formula & space group & case & method & result & experiment \\
\hline
aluminum arsenate & P3$_1$21 & - & r²SCAN & mass density 3.34 g/cm3; signed distance to the hull of all other phases (positive above) -91 meV per atom; cohesion energy 5.15 eV/atom & density 3.25 g/cm³ (trigonal, 298 K) \\
barium titanium selenide BaTi$_2$Se$_4$ & P2/m & - & GGA-PBEsol & mass density 5.24 g/cm3; electronic density of states at the Fermi level N(E$_F$) 0.74 per eV per atom & - \\
cesium beryllium antimonide Cs$_4$BeSb$_2$ & R$\bar{3}$m & - & r2SCAN+rVV10 & mass density 3.79 g/cm3; signed distance to the hull of all other phases (positive above) 4 meV per atom; cohesion energy 2.32 eV/atom & - \\
Ti$_2$UTeO$_{10}$ & C2/c & - & r²SCAN & mass density 5.84 g/cm3; signed distance to the hull of all other phases (positive above) -37 meV per atom; cohesion energy 5.91 eV/atom & - \\
calcium zinc silicide CaZn$_2$Si$_2$ & I4/mmm & - & r²SCAN & mass density 4.22 g/cm3; signed distance to the hull of all other phases (positive above) 10 meV per atom; cohesion energy 3.21 eV/atom; electronic density of states at the Fermi level N(E$_F$) 0.15 per eV per atom & - \\
strontium metatantalate & P$\bar{3}$1m & treated as non-magnetic & r²SCAN & mass density 6.98 g/cm3; cohesion energy 7.12 eV/atom & - \\
Ca$_3$Mg intermetallic & Pm$\bar{3}$m & - & r2SCAN+rVV10 & mass density 1.65 g/cm3; signed distance to the hull of all other phases (positive above) 41 meV per atom; cohesion energy 2.12 eV/atom; electronic density of states at the Fermi level N(E$_F$) 1.07 per eV per atom & - \\
Li2CuSiP & Pmm2 & - & r²SCAN & mass density 2.59 g/cm3; signed distance to the hull of all other phases (positive above) 566 meV per atom; cohesion energy 2.96 eV/atom; electronic density of states at the Fermi level N(E$_F$) 0.55 per eV per atom & - \\
cesium silver oxide Cs$_3$AgO & R$\bar{3}$ & - & r²SCAN & mass density 4.11 g/cm3; signed distance to the hull of all other phases (positive above) 79 meV per atom; cohesion energy 2.18 eV/atom & - \\
ScRhPdPb & F-43m & - & GGA-PBEsol & mass density 11.04 g/cm3; electronic density of states at the Fermi level N(E$_F$) 0.63 per eV per atom & - \\
Pd$_2$Sr$_2$GeP & P$\bar{6}$m2 & - & r2SCAN+rVV10 & mass density 5.93 g/cm3; signed distance to the hull of all other phases (positive above) 42 meV per atom; cohesion energy 4.31 eV/atom; electronic density of states at the Fermi level N(E$_F$) 0.64 per eV per atom & - \\
CaIn2N2 & P63/mmc & - & r²SCAN & mass density 6.08 g/cm3; cohesion energy 3.87 eV/atom & - \\